When Ru$_{2}$BiO$_{6}$(11$\bar{2}$0) surface (P$\bar{3}$1m) (10.4 Å film) is calculated with BLYP, the work function Φ is 4.96 eV.

When the (110) surface of Ta3MoSi2 (Fmm2) (6.5 Å film) is calculated with vdW-DF3-opt2, the work function Φ is 4.38 eV.

When a nanosheet of 1T-TiSSe (P3m1) (1 layer) is calculated with r2SCAN meta-GGA, the work function Φ is 5.53 eV.

We ran GGA-PBEsol on the (100) surface of Hf2PdSi2 (Immm) (7.6 Å film) and found that its work function Φ is 4.09 eV.